DFT results

When Mg on Si's site next to P on C's site in 4H-SiC (space group P63mc) (4H polytype, charge +2, spin 3/2, on the quasi-cubic site of C and the quasi-cubic site of Si, about C3v symmetry, nucleus: C with 4 Si at 1.87 to 1.90 Å, 2.85 Å from the atom with the most spin, mean of 6 alike) is calculated with DD-PBE0 on HSE06 geometries, the ¹³C Fermi contact term a is 3.52 MHz, the axial component b of the carbon-13 hyperfine tensor (A∥ = a + 2b) is 2.42 MHz and the Voronoi spin population of the atom is 0.066 electrons.
When a substitutional W dopant (WC) in carbon (space group Fd-3m) (charge 0, spin 1, about Td symmetry, nucleus: C with 4 C at 1.52 to 1.54 Å, 5.07 Å from the atom with the most spin, mean of 12 alike) is calculated with PBEsol on HSE06 geometries, the ¹³C Fermi contact term a is 1.37 MHz, the axial component b of the carbon-13 hyperfine tensor (A∥ = a + 2b) is 0.14 MHz and the Voronoi spin population of the atom is 0.001 electrons.